Hf(CH3) adsorbed on Si-terminated HfSi(210) (axes b < c < a); rev-vdW-DF2; minimum adsorbate–surface Hf–Si distance 2.50 Å; shortest adsorbate-surface Hf-Hf bond length 3.05 Å; minimum adsorbate–surface C–Hf distance 2.54 Å; internal Hf-C bond length of the adsorbate 2.23 Å; longest carbon-hydrogen bond length in the adsorbate 1.12 Å